DFT results

Task: estimate the r²SCAN+rVV10 result for Ti6BP2 [P-62m].
Answer: density of states N(E) averaged over approximately EF ± 0.2 eV 0.327 states/eV per atom

Q: What does DFT-PBEsol give for AlO2SY [P4mm]?
A: The bulk modulus is 125 GPa.

Q: What does hybrid DFT (HSE06) give for NbWCN [I41md]?
A: The formation energy is -0.30 eV per atom.

Task: estimate the DFT (LDA) result for IrRuSc3Tl [I4/mmm].
Answer: density of states N(E) averaged over approximately EF ± 0.4 eV 0.390 states/eV per atom